First-principles data

Formula, Space group, System, Functional, Remark, Result
Li2BaCaH6, "P4/mmm, No. 123", -, HSE06, -, computed minimum direct energy gap 2.72 eV
CsBi3F10, "Fm-3m, No. 225", -, r2SCAN, -, crystallographic density Dx 7.11 g/cc; energy relative to competing phases -13 meV atom⁻¹; crystal binding energy relative to isolated atoms 3.86 eV atom⁻¹
La2O2Se, P-3m1, -, r2SCAN, -, static dielectric constant for point-charge screening 16.1
Tb2Mg3Ni3, "Cm, No. 8", -, r2SCAN, 4f moments left out, magnetic moment 0.00 μB/atom
Zr2InN, P63/mmc, -, HSE06, -, computed band gap 0.00 eV
tetragonal BiOI, -, (001) slab, "HSE06, with the vacuum from r2SCAN+rVV10", -, HSE06 ionization potential of the most stable surface 6.91 eV; HSE06 electron affinity 4.59 eV
Si in LAU-type silica with 0 Ge, -, -, r2SCAN-D4, -, −ΔE_ads(H2O) 35.6 kJ/mol; −ΔE_ads(CH3CN) 57.1 kJ/mol; restricting pore diameter 3.3 Å
K2CdZnP2, P-6m2, -, HSE06, -, computed minimum direct energy gap 0.96 eV